r²SCAN+rVV10 run on rhombohedral CaSn2As2 [R-3m, #166] finished: bulk resistivity times mean free path along the axis where the product is largest = 274 ×10⁻¹⁶ Ω m²
r²SCAN run on Ca2Pt4InSn3 [P-4m2] finished: bulk resistivity times mean free path along the axis where the product is largest = 35.5 ×10⁻¹⁶ Ω m²
r²SCAN run on tetragonal LaNi2GeAs [P4/nmm, #129] finished: bulk resistivity times mean free path along the axis where the product is largest = 21.8 ×10⁻¹⁶ Ω m²
r²SCAN run on hexagonal Y10RuIn3 [P63/mmc, #194] finished: bulk resistivity times mean free path along the axis where the product is largest = 77.3 ×10⁻¹⁶ Ω m²